{"compound": "Rb3K3CaBr8", "space_group": "R-3m", "method": "r2SCAN+rVV10", "principal EFG component V_zz at the Rb site [×10²¹ V/m²]": -2.35, "quadrupole asymmetry parameter for rubidium": 0.79, "size of the Rb NMR quadrupolar coupling C_Q [MHz]": 7.59, "maximum rubidium nuclear quadrupole resonance (NQR) frequency [MHz]": 4.17, "principal EFG component V_zz at the K site [×10²¹ V/m²]": 0.82, "quadrupole asymmetry parameter for potassium": 0.53}
{"compound": "trigonal NaLiHgO₂", "space_group": "P3m1, no. 156", "method": "r²SCAN", "principal EFG component V_zz at the Na site [×10²¹ V/m²]": -0.053, "quadrupole asymmetry parameter for sodium": 0.00, "size of the Na NMR quadrupolar coupling C_Q [MHz]": 0.133, "maximum sodium nuclear quadrupole resonance (NQR) frequency [MHz]": 0.067, "principal EFG component V_zz at the Li site [×10²¹ V/m²]": 0.43, "quadrupole asymmetry parameter for lithium": 0.00}